Calculated properties

When Cu4Zr3Ge2 [P-62m] (r2SCAN structure) is calculated with r2SCAN meta-GGA, the ρλ along the a axis at constant λ is 32.7 ×10⁻¹⁶ Ω m², the resistivity–mean free path product for transport along c, constant-λ approximation is 34.0 ×10⁻¹⁶ Ω m² and the resistivity-mean free path product ρλ in the constant-λ approximation (from the orientationally averaged conductivity) is 33.2 ×10⁻¹⁶ Ω m².
We ran r²SCAN on r²SCAN+rVV10 geometries on a surface O atom (bonded to 3 Y; 0.6 Å below the surface's top heavy atom; one of 9 alike) of hydroxylated cubic bixbyite Y2O3(111) (3.1 bridging OH/nm²) and found that its Bader effective charge of oxygen in the ground state is -1.46 e, its Q_Bader of O (final state, incl. core-hole charge) is -0.85 e and its range (max − min) of O 1s shifts over like atoms in the initial-state approximation is 0.15 eV.
When Ga on Si's site next to Ge on Si's site in alpha-quartz SiO2 [P3221] (charge -1, atom: O with 1 Ge at 1.70 Å and 1 Ga at 1.83 Å, 1.7 Å from the defect) is calculated with r²SCAN ΔSCF (remark: such values missed their lab check), the ΔBE(O 1s) vs. defect-free bulk is -2.31 eV, the O 1s BE shift due to initial-state effects, relative to the perfect lattice is -1.47 eV and the screening contribution to the O 1s binding-energy shift with respect to the pristine crystal is -0.84 eV.
We ran r²SCAN+rVV10 on the reaction 1/2 O2(g) → O(surface) on diamond(100)(2×1) + 15.8 O/nm², adsorbed on the bare symmetric-dimer surface (1.01 nm² cell) (remark: this method missed its lab check on metals; a rebuilt layer, which a real surface needn't reach; r2SCAN+rVV10's magnetism here may be an artefact) and found that its mean ΔE_rxn from zero up to this coverage is -3.01 eV and its average ΔE of reaction over the coverage range from 7.9 per nm² to the present coverage is -3.16 eV.
We ran harmonic transition-state theory on optB88-vdW//rev-vdW-DF2 on the elementary step RhH(CO)4* + O* → RhH(CO)3* + CO2* on Rh(111) (remark: the same calculation in rev-vdW-DF2 missed its lab check on barriers; a bond is so stretched that an adsorbate may be little more than its pieces; the barrier may be far too high, as the path may not begin at the reactant's lowest pose; only an estimate, as no saddle converged) and found that its log10 of the forward rate constant in s⁻¹ at 200 °C, per site at unit coverages is -1.2, its log10 of the forward rate constant in s⁻¹ at 300 °C, per site at unit coverages is 1.3 and its log10 of the forward rate constant in s⁻¹ at 400 °C, per site at unit coverages is 3.0.
We ran RPBE on Rh_6 adsorbed on pristine β-Mo2N(001) (lowest form found, unreacted with the surface) (remark: the same calculation in r2SCAN+rVV10 missed its lab check) and found that its average adatom–adatom binding energy per atom of the cluster, isolated-adatom reference (positive = attractive) is -0.12 eV, its energy to remove one atom from the cluster as an isolated adatom is -0.60 eV, its energy per atom relative to the bulk metal is 0.52 eV and its E_bind per atom, free-atom reference (positive = stable) is 4.47 eV.
When the gas-phase dissociation ZnEtPh⁻ → ZnEt⁻ + Ph is calculated with ωB97M-V//ωB97X-D3(BJ) (remark: not checked against measurements; the ion is at best metastable), the dissociation energy (T = 0 K) is 2.46 eV.
We ran r²SCAN+rVV10 on a free-standing (111) film of 5 cation layers cut from polar orthorhombic (Pca21) HfO2 (polar axis c, at +3% biaxial strain, bare) (remark: this method missed its lab check) and found that its expansion (+) or contraction (−) of the 1–2 cation layer spacing relative to bulk (numbering starts at the face the polarization points toward) is -2.2 %, its expansion (+) or contraction (−) of the 2–3 cation layer spacing relative to bulk (numbering starts at the face the polarization points toward) is 0.2 %, its expansion (+) or contraction (−) of the 3–4 cation layer spacing relative to bulk (numbering starts at the face the polarization points toward) is -0.8 % and its expansion (+) or contraction (−) of the 4–5 cation layer spacing relative to bulk (numbering starts at the face the polarization points toward) is -1.9 %.
When gaseous Si(NCO) (name: (isocyanato)silicon) is calculated with ωB97X-D3(BJ), the zero-point vibrational energy is 0.364 eV, the harmonic frequency of the softest vibrational mode is 84 cm-1 and the maximum harmonic vibrational wavenumber is 2372 cm-1.
We ran HSE06 on r²SCAN geometries on a Ga atom (bonded to 5 O; 1.90 Å from the defect) at an O vacancy (charge +2; the missing O was bonded to 2 Ga and 1 Zn; nearest metals Ga at 1.9 Å, Ga at 2.0 Å, Zn at 2.2 Å, Zn at 3.1 Å and Ga at 3.2 Å) in amorphous Ga-Zn oxide (Ga:Zn = 1:1) (remark: such values missed their lab check; a learned potential made the glass) and found that its ⁷¹Ga QCC (C_Q) is 5.7 MHz.
When an unsupported 6-cation-layer ZrO2 (001) slab cleaved from the tetragonal P42/nmc phase (indexed on a 3.6 × 3.6 × 5.2 Å cell, 2×1 cell, bare) is calculated with HSE06 on r²SCAN+rVV10 geometries (remark: this method missed its lab check; the k-mesh can miss a band edge), the E_vac − E_VBM(bulk) averaged over both surfaces is 8.85 eV.
We ran harmonic transition-state theory on optB88-vdW//rev-vdW-DF2 on the dissociation step *CH2C → *CH2 + *C on the (110) facet of CoAl terminated by both Al and Co (remark: the same calculation in rev-vdW-DF2 missed its lab check on barriers) and found that its log10(k_f/s⁻¹) at 200 °C is -7.5, its log10(k_f/s⁻¹) at 300 °C is -4.0 and its log10(k_f/s⁻¹) at 400 °C is -1.4.